First-principles data

Task: estimate the r2SCAN result for the (110) surface of Cr5Ir (P4/mmm) (6.0 Å film) (remark: doubtful).
Answer: magnetization M 0.45 μB/atom